First-principles data

Calculations on Hf4Pd7Ga6 [Im-3m] with r2SCAN yield a reflectance trough wavelength of 570 nm and a R_min at the reflectivity dip of 42 %.

With r2SCAN, we obtain for AlC₂GaMo₄ [P6̄m2] a reflectance trough wavelength of 490 nm and a R_min at the reflectivity dip of 36 %.

Calculations on Cu₄Ge₄Y₃ [Immm] with r2SCAN yield a reflectance trough wavelength of 500 nm and a R_min at the reflectivity dip of 35 %.

With r2SCAN, we obtain for Au₂La₃Zn [P4/mmm] a reflectance trough wavelength of 720 nm and a R_min at the reflectivity dip of 59 %.

Calculations on Cu₂Ga₂LaMg [P3̄m1] with r2SCAN yield a reflectance trough wavelength of 580 nm and a R_min at the reflectivity dip of 46 %.

Calculations on Ac₄Ir₂Rh [C2/m] with r2SCAN yield a reflectance trough wavelength of 630 nm and a R_min at the reflectivity dip of 45 %.

With r2SCAN, we obtain for NSc₄Si₂ [I4/mmm] a reflectance trough wavelength of 430 nm and a R_min at the reflectivity dip of 38 %.

Calculations on CuMg₃PtY₃Zn [P6̄] with r2SCAN yield a reflectance trough wavelength of 580 nm and a R_min at the reflectivity dip of 61 %.

Calculations on GaLaPt₂ [P6₃/mmc] with r2SCAN yield a reflectance trough wavelength of 490 nm and a R_min at the reflectivity dip of 41 %.

With r2SCAN, we obtain for CaLaPd₄ [F4̄3m] a reflectance trough wavelength of 510 nm and a R_min at the reflectivity dip of 43 %.

Calculations on GeSc₂Te [P6₃/mmc] with r2SCAN yield a reflectance trough wavelength of 530 nm and a R_min at the reflectivity dip of 37 %.

With r2SCAN, we obtain for BiC₂Ti₃ [P6₃/mmc] a reflectance trough wavelength of 520 nm and a R_min at the reflectivity dip of 41 %.

With r2SCAN+rVV10, we obtain for SbTe₅Y₆ [C2/m] a reflectance trough wavelength of 560 nm and a R_min at the reflectivity dip of 13 %.

Calculations on RhZn3 [I4/mmm] with r2SCAN yield a reflectance trough wavelength of 580 nm and a R_min at the reflectivity dip of 40 %.

With r2SCAN, we obtain for Al₄Pt₂Ru [R3̄m] a reflectance trough wavelength of 660 nm and a R_min at the reflectivity dip of 39 %.

With r2SCAN, we obtain for In₄Sr [C2/m] a reflectance trough wavelength of 550 nm and a R_min at the reflectivity dip of 62 %.

With r2SCAN, we obtain for Ag₄O₄S [I4̄2m] a reflectance trough wavelength of 500 nm and a R_min at the reflectivity dip of 13 %.

Calculations on AlNTi₃ [Pm3̄m] with r2SCAN yield a reflectance trough wavelength of 740 nm and a R_min at the reflectivity dip of 42 %.

Calculations on AuBIr₃La [P6/mmm] with r2SCAN yield a reflectance trough wavelength of 520 nm and a R_min at the reflectivity dip of 44 %.

Calculations on Bi₃In₁₂Sb [P4/mmm] with r2SCAN+rVV10 yield a reflectance trough wavelength of 480 nm and a R_min at the reflectivity dip of 78 %.

Calculations on As₂CuTb [P4/nmm] with r2SCAN yield a reflectance trough wavelength of 480 nm and a R_min at the reflectivity dip of 38 %.

With r2SCAN+rVV10, we obtain for La₄PSeTe₂ [P2/m] a reflectance trough wavelength of 650 nm and a R_min at the reflectivity dip of 11 %.

With r2SCAN, we obtain for AgAu₅Sc₄ [P4/mmm] a reflectance trough wavelength of 460 nm and a R_min at the reflectivity dip of 34 %.

Calculations on AsC₂S₃Y₆ [C2/m] with r2SCAN yield a reflectance trough wavelength of 400 nm and a R_min at the reflectivity dip of 24 %.